At the PBE level, yttrium nickel borocarbide (I4/mmm) shows a V/N of 10.9 Å^3/atom.